Computed values

Task: estimate the DFT-r2SCAN result for HfZrGe₄ (C2/m, no. 12) (2 + 2 superlattice).
Answer: calculated E_gap 0.00 eV